We ran LDA on orthorhombic tantalum carbide (space group #63) and found that its N(E) within ~0.2 eV of EF is 0.268 states/eV per atom and its average Fermi velocity is 7.178 10⁵ m/s. When tetragonal LaSc2Ga3 (space group #123) ((001) in-plane biaxial strain of +0.8%) is calculated with r2SCAN+D3(BJ)-ATM, the volume per atom is 21.0 A^3/atom.